DFT results

Compound	System	Theory	Remark	Result
Rh(CH2CHCH2)3(ads) → Rh(CH2CHCH2)2(CH2CHCH)(ads) + H(ads) on Rh(111) at a CH2CHCH2 precoverage of 3.2 nm⁻²	periodic surface cell of 1.57 square nanometres	rev-vdW-DF2	-	C-H bond length in the transition state (breaking bond) 1.67 Å; absolute value of the transition-state imaginary frequency, frozen slab 973 1/cm; q_ads(TS), net Bader charge -0.12 e; E_ZPE(TS) − E_ZPE(IS) -0.23 eV
elementary step *CH2N → *HCN + *H on the Ni/Si-terminated (010) facet of NiSi in the cell setting with b < a < c	-	rev-vdW-DF2	-	C-H bond length in the transition state (breaking bond) 1.54 Å; absolute value of the transition-state imaginary frequency, frozen slab 526 1/cm; q_ads(TS), net Bader charge -1.51 e; E_ZPE(TS) − E_ZPE(IS) -0.19 eV
decomposition of surface-bound CH2C to CHC* and H* on Ru/Si-terminated CsCl-type RuSi (110)	-	rev-vdW-DF2	-	C-H bond length in the transition state (breaking bond) 1.62 Å; absolute value of the transition-state imaginary frequency, frozen slab 742 1/cm; q_ads(TS), net Bader charge -1.10 e; E_ZPE(TS) − E_ZPE(IS) -0.17 eV
HCHO_ads → HCO_ads + H_ads on aluminum-terminated Al3Ti(110)	-	rev-vdW-DF2	-	C-H bond length in the transition state (breaking bond) 1.76 Å; absolute value of the transition-state imaginary frequency, frozen slab 723 1/cm; q_ads(TS), net Bader charge -2.24 e; E_ZPE(TS) − E_ZPE(IS) -0.21 eV
*CH3CHCHC(CH3)O → *CH3CCHC(CH3)O + *H on theta-CuAl2(001) (Al-terminated)	-	rev-vdW-DF2	-	C-H bond length in the transition state (breaking bond) 1.52 Å; absolute value of the transition-state imaginary frequency, frozen slab 945 1/cm; q_ads(TS), net Bader charge -2.64 e; E_ZPE(TS) − E_ZPE(IS) -0.21 eV
cleavage of hydrogen from surface-bound CH2C, with CHC and H both staying adsorbed, on C54-TiSi2(111) terminated by silicon	-	rev-vdW-DF2	-	C-H bond length in the transition state (breaking bond) 1.64 Å; absolute value of the transition-state imaginary frequency, frozen slab 916 1/cm; q_ads(TS), net Bader charge -2.17 e; E_ZPE(TS) − E_ZPE(IS) -0.17 eV
CH2CH_ads → CH2C_ads + H_ads on aluminum-terminated Al3Ta(110)	-	rev-vdW-DF2	-	C-H bond length in the transition state (breaking bond) 1.65 Å; absolute value of the transition-state imaginary frequency, frozen slab 690 1/cm; q_ads(TS), net Bader charge -2.05 e; E_ZPE(TS) − E_ZPE(IS) -0.17 eV
the reaction CH3CH2CH2CH2* → CH3CH2CH2CH* + H* on Ni(111)	-	rev-vdW-DF2	-	C-H bond length in the transition state (breaking bond) 1.60 Å; absolute value of the transition-state imaginary frequency, frozen slab 874 1/cm; q_ads(TS), net Bader charge -0.33 e; E_ZPE(TS) − E_ZPE(IS) -0.10 eV
*CH3C(N)NC(CH2)CHO → *CH3C(N)NC(CH2)CO + *H over Cu(111)	-	rev-vdW-DF2	-	C-H bond length in the transition state (breaking bond) 1.77 Å; absolute value of the transition-state imaginary frequency, frozen slab 380 1/cm; q_ads(TS), net Bader charge -1.21 e; E_ZPE(TS) − E_ZPE(IS) -0.18 eV
surface reaction CHCCH(ads) + O(ads) → CHCC(ads) + OH(ads) on Mo(111)	-	rev-vdW-DF2	-	C-H bond length in the transition state (breaking bond) 1.41 Å; TS H···O distance (bond formation) 1.37 Å; absolute value of the transition-state imaginary frequency, frozen slab 1431 1/cm; q_ads(TS), net Bader charge -2.52 e; E_ZPE(TS) − E_ZPE(IS) -0.15 eV
the reaction CH3CHCH2* → CH2CHCH2* + H* on Al/Ni-terminated NiAl(110)	-	rev-vdW-DF2	-	C-H bond length in the transition state (breaking bond) 1.64 Å; absolute value of the transition-state imaginary frequency, frozen slab 680 1/cm; q_ads(TS), net Bader charge -0.42 e; E_ZPE(TS) − E_ZPE(IS) -0.20 eV
the reaction Ti(CH3CH(CH3)O)2* → Ti(CH3CH(CH3)O)(CH3C(CH3)O)* + H* on Al-terminated γ-TiAl(110)	-	rev-vdW-DF2	the barrier may be too low, as DFT didn't follow the whole path	C-H bond length in the transition state (breaking bond) 1.60 Å; absolute value of the transition-state imaginary frequency, frozen slab 871 1/cm; q_ads(TS), net Bader charge -0.96 e; E_ZPE(TS) − E_ZPE(IS) -0.16 eV
CH3C(CH)CH3_ads → CH3C(C)CH3_ads + H_ads on silicon-terminated TaSi2(10-12)	-	rev-vdW-DF2	-	C-H bond length in the transition state (breaking bond) 1.62 Å; absolute value of the transition-state imaginary frequency, frozen slab 1062 1/cm; q_ads(TS), net Bader charge -1.33 e; E_ZPE(TS) − E_ZPE(IS) -0.17 eV
cyclo[CH(CH3)CH2CH2CH2CH2]* + * → cyclo[C(CH3)CH2CH2CH2CH2]* + H* over Ir(211)	-	rev-vdW-DF2	-	C-H bond length in the transition state (breaking bond) 1.41 Å; absolute value of the transition-state imaginary frequency, frozen slab 651 1/cm; q_ads(TS), net Bader charge 0.20 e; E_ZPE(TS) − E_ZPE(IS) -0.14 eV
the reaction CH3NHCHCH2* → CH3NHCCH2* + H* on Co(0001)	-	rev-vdW-DF2	-	C-H bond length in the transition state (breaking bond) 1.61 Å; absolute value of the transition-state imaginary frequency, frozen slab 815 1/cm; q_ads(TS), net Bader charge -0.39 e; E_ZPE(TS) − E_ZPE(IS) -0.15 eV
the reaction CH2NH* → CHNH* + H* on Si-terminated tetragonal WSi2(112)	-	rev-vdW-DF2	-	C-H bond length in the transition state (breaking bond) 1.67 Å; absolute value of the transition-state imaginary frequency, frozen slab 808 1/cm; q_ads(TS), net Bader charge -1.47 e; E_ZPE(TS) − E_ZPE(IS) -0.16 eV
*CH2OH → *CHOH + *H over Ru(10-11)	-	rev-vdW-DF2	-	C-H bond length in the transition state (breaking bond) 1.55 Å; absolute value of the transition-state imaginary frequency, frozen slab 888 1/cm; q_ads(TS), net Bader charge -0.37 e; E_ZPE(TS) − E_ZPE(IS) -0.12 eV
cleavage of one H atom from adsorbed CH3CCH to form CH3CC* and H* on the Sc/Si termination of ScSi(010) (axes chosen so that c < a < b)	-	rev-vdW-DF2	-	C-H bond length in the transition state (breaking bond) 1.68 Å; absolute value of the transition-state imaginary frequency, frozen slab 827 1/cm; q_ads(TS), net Bader charge -2.17 e; E_ZPE(TS) − E_ZPE(IS) -0.19 eV
bond scission in CH3CH2CH2CH3* yielding CH3CH2CH2CH2* + H* on hexagonal MoSi2(10-11) terminated by Si atoms	-	rev-vdW-DF2	-	C-H bond length in the transition state (breaking bond) 1.45 Å; absolute value of the transition-state imaginary frequency, frozen slab 1247 1/cm; q_ads(TS), net Bader charge -0.35 e; E_ZPE(TS) − E_ZPE(IS) -0.13 eV
reaction Co(tmeda)Cl2* → Co(CH3N(CH3)CH2CHN(CH3)CH3)Cl2* + H* on Al/Co-terminated CoAl(110)	tmeda: tetramethylethylenediamine	rev-vdW-DF2	-	C-H bond length in the transition state (breaking bond) 1.56 Å; absolute value of the transition-state imaginary frequency, frozen slab 972 1/cm; q_ads(TS), net Bader charge -0.80 e; E_ZPE(TS) − E_ZPE(IS) -0.17 eV
the reaction CH3N(CH2)CH2CHN(CH3)CH3* → CH3N(CH2)CH2CHN(CH2)CH3* + H* on Co/Si-terminated CoSi(100)	-	rev-vdW-DF2	-	C-H bond length in the transition state (breaking bond) 1.63 Å; absolute value of the transition-state imaginary frequency, frozen slab 573 1/cm; q_ads(TS), net Bader charge -0.71 e; E_ZPE(TS) − E_ZPE(IS) -0.18 eV
CH3CN_ads → CH2CN_ads + H_ads on silicon-terminated CoSi2(111)	-	rev-vdW-DF2	-	C-H bond length in the transition state (breaking bond) 1.90 Å; absolute value of the transition-state imaginary frequency, frozen slab 635 1/cm; q_ads(TS), net Bader charge -1.88 e; E_ZPE(TS) − E_ZPE(IS) -0.18 eV
CH3C(CH2)NH2* -> CH2C(CH2)NH2* + H* on δ-Ni2Si(100) with Ni termination, in the b < a < c setting	-	rev-vdW-DF2	-	C-H bond length in the transition state (breaking bond) 1.56 Å; absolute value of the transition-state imaginary frequency, frozen slab 962 1/cm; q_ads(TS), net Bader charge -0.01 e; E_ZPE(TS) − E_ZPE(IS) -0.17 eV
CHNH2* → CNH2* + H* on the N-terminated ε-TaN(10-11) surface	-	rev-vdW-DF2	-	C-H bond length in the transition state (breaking bond) 1.54 Å; absolute value of the transition-state imaginary frequency, frozen slab 833 1/cm; q_ads(TS), net Bader charge -1.10 e; E_ZPE(TS) − E_ZPE(IS) -0.15 eV